DFT results

1. Cd2ScSbO6 (R3, no. 146): DFT-HSE06 calculated band gap 3.6 eV
2. Sr2RuCuN (P4/mmm, no. 123): DFT-HSE06 calculated band gap 0.0 eV
3. Ti6GaAl5 (P2/m, no. 10): DFT-r2SCAN calculated band gap 0.0 eV
4. BaNiHfS3 (Cmcm): DFT-r2SCAN calculated band gap 0.0 eV
5. CsLuAgSe3 (Cmcm, no. 63): DFT-HSE06 calculated band gap 0.0 eV
6. NaScAs2O7 (C2, no. 5): DFT-HSE06 calculated band gap 5.9 eV
7. ordered HgSe0.75S0.25 (Pmn2_1, no. 31): DFT-HSE06 calculated band gap 0.0 eV
8. C10H18Cl4CuN4 (P-1, no. 2): DFT-HSE06 calculated band gap 2.7 eV